Formula & Case & Theory & Remark & Result \\
\hline
V_O near the SiO$_2$/4H-SiC(11-20) interface & 2.0 Å into the amorphous SiO2 from interface 1, at a site bonded to 2 Si, Fermi level at the VBM of 4H-SiC, against O2 molecules & r2SCAN & one site in one model; the carrier is trapped on other atoms nearby; not checked against measurements & formation energy, charge state -1 8.20 eV \\
adlayer of acac on Ni/Si-terminated NiSi(010) (axes b < a < c) & 1.73 nm² cell, acac: acetylacetonate & rev-vdW-DF2 & a forced packing, past saturation & work function at a coverage of 4.0 per nm² 3.80 eV; average Bader charge per adsorbate at a coverage of 4.0 nm⁻² -1.26 e; work function at a coverage of 4.6 per nm² 3.47 eV; average Bader charge per adsorbate at a coverage of 4.6 nm⁻² -1.18 e \\